| compound | case | functional | remark | N 1s binding energy shift vs. N bound to 2 C and Si in gas-phase DMATMS [eV] | initial-state shift ΔE_init(N 1s) relative to N bonded to 2 C and Si in a free Me3SiNMe2 molecule [eV] | N 1s binding energy shift due to final-state screening (reference: nitrogen attached to 2 C and one Si in an isolated SiMe3(NMe2) molecule) [eV] |
|---|---|---|---|---|---|---|
| amorphous SiO2 after drying, with 1.4 free OH/nm² and exposed, strained Si centers | N atom (bonded to 2 C and Si, and to Si of the surface) of intact adsorbed SiMe3(NMe2), 0.69 nm⁻² coverage | r²SCAN ΔSCF on r²SCAN+rVV10 geometries | not checked against measurements; one small patch, and a learned potential made the glass; the surface is metastable, as it has a lower form | 2.39 | 3.44 | -1.05 |